At the r2SCAN level, Hf2WRu5B2 (P4/mbm, tetragonal) shows a states at the Fermi level of 0.18 per eV per atom.